[DFT (PBE)] orthorhombic ScVSi₂ in Pmn2₁, neutral silicon vacancy (Vac_Si) (next to 4 Sc, 2 Si and 3 V), 32-atom cell (remark: doubtful: the moment doesn't fit the electron count, so bands are partly filled on this k-mesh): calculated HOMO-LUMO gap = 0.000 eV
[DFT (PBEsol)] rhombohedral ordered Sr₂Hg₀.₅Cd₀.₅Ge in R-3m, neutral strontium vacancy (V_Sr) (next to 3 Cd, 4 Ge and 1 Hg), 32-atom cell: calculated HOMO-LUMO gap = 0.000 eV